{"compound": "silanol-terminated SiO2 (α-cristobalite, (101) face) with 4.9 single ≡Si–OH sites per nm²", "system": "C atom (bonded to H, O and 2 C) of intact adsorbed InMe2(OiPr), coverage 0.61 per nm²", "method": "HSE06 ΔSCF on r²SCAN+rVV10 geometries", "remark": "not checked against measurements; at best metastable, as a reacted form is lower", "core-level C 1s binding-energy shift (relative to C bonded to H, O and 2 C in gaseous InMe2(OiPr)) [eV]": 0.48}